First-principles data

Compound & Symmetry & Method & Remark & ΔH_mix relative to Mo2N (Pmmn) and W2N (Pmmn) [meV atom⁻¹] \\
\hline
MoWN & Pmmn & LAK & doubtful: it includes the strain energy of another functional's geometry & 11.43 \\